Calculated properties

## RhOCl (P63mc)
DFT-r2SCAN results
shear modulus: 19 GPa
Young's modulus: 50 GPa

## ScAu (Pm-3m)
DFT-r2SCAN results
shear modulus: 41.8 GPa
Young's modulus: 112 GPa

## Bi2PoTeSe (P2/m, monoclinic)
r2SCAN+D4 results
shear modulus: 17 GPa
Young's modulus: 43 GPa

## Fr3RbPt2BiSb3 (Pm)
r2SCAN+rVV10 results
shear modulus: 8 GPa
Young's modulus: 21 GPa

## Ca2Bi2(PO4)3Cl (Cm, monoclinic)
DFT-r2SCAN results
shear modulus: 26 GPa
Young's modulus: 67 GPa

## CrRu4Ga3 (I4/mmm)
DFT-PBEsol results
shear modulus: 96 GPa
Young's modulus: 255 GPa

## Lu4FeCo3C4 (P42/mmc)
DFT-r2SCAN results
shear modulus: 75 GPa
Young's modulus: 191 GPa

## Ca2FeAl2Si3O12(OH) (P2_1/m, monoclinic)
r2SCAN+U results
shear modulus: 65 GPa
Young's modulus: 165 GPa

## TiCo2Be (Fm-3m, cubic)
DFT-r2SCAN results
shear modulus: 126 GPa
Young's modulus: 315 GPa

## Co3Ni4H3 (R-3m, rhombohedral)
DFT-r2SCAN results
shear modulus: 100 GPa
Young's modulus: 257 GPa

## Cs3TlI4 (R-3m)
DFT-r2SCAN results
shear modulus: 5 GPa
Young's modulus: 12 GPa

## K4Ag3SnF14 (R-3m, rhombohedral)
DFT-r2SCAN results
shear modulus: 13 GPa
Young's modulus: 35 GPa

## Fe5GeSi4 (P2_12_12_1, orthorhombic)
DFT-r2SCAN results
shear modulus: 122 GPa
Young's modulus: 300 GPa

## ZrTe2 (P63/mmc)
r2SCAN+rVV10 results
shear modulus: 14 GPa
Young's modulus: 36 GPa

## PaZr3Re6Os2 (P3m1)
DFT-r2SCAN results
shear modulus: 55 GPa
Young's modulus: 154 GPa

## VNiSb (P6_3/mmc, hexagonal)
DFT-r2SCAN results
shear modulus: 56 GPa
Young's modulus: 148 GPa

## Mg6ZnFe17O31N (P1, triclinic)
DFT-r2SCAN results
shear modulus: 80 GPa

## Rh6BeAl5 (P4/mmm, tetragonal)
DFT-r2SCAN results
shear modulus: 123 GPa
Young's modulus: 311 GPa

## Mn4AlGe (Amm2, orthorhombic)
DFT-r2SCAN results
shear modulus: 65 GPa
Young's modulus: 158 GPa

## CaCo2AlSi2 (Amm2, orthorhombic)
DFT-r2SCAN results
shear modulus: 87 GPa
Young's modulus: 211 GPa

## Cs2BiH (I4mm, tetragonal)
DFT-r2SCAN results
shear modulus: 3 GPa
Young's modulus: 8 GPa

## Nb12CrGa5C6 (P-62m, hexagonal)
DFT-r2SCAN results
shear modulus: 98 GPa
Young's modulus: 249 GPa

## AgPb2O4 (R-3m, rhombohedral)
DFT-r2SCAN results
shear modulus: 31 GPa
Young's modulus: 83 GPa

## Nb4Mn6ZnGa (P-3m1, trigonal)
DFT-r2SCAN results
shear modulus: 89 GPa
Young's modulus: 212 GPa